| crystal | space group | system | functional | result |
|---|---|---|---|---|
| RbTlAg2Te2 | P-3m1 | P-3m1 order with 62% unlike pairs | HSE06 | energy relative to the P-3m1 order with 25% unlike pairs 6.022 meV/atom |
| chalcopyrite CuBSe2 | - | - | evGW0@PBEsol | onset of strong absorption (10 per μm) 3.102 eV; reflectance at 589 nm 27.08 %; refractive index at 589 nm 3.170; extinction coefficient at 589 nm 0.000; refractive index at 193 nm 2.699; extinction coefficient at 193 nm 1.534 |
| Mg5Y3 intermetallic | I4/mmm | on the lattice of Mg5Sc3 | HSE06 | calculated band gap 0.00 eV |
| BaCa3Sn2Sb4 (barium calcium tin antimonide) | C2 | - | r²SCAN | shortest distance from Ca to its first shell of neighbours 3.300 Å; longest distance from Ca to its first shell of neighbours 3.508 Å |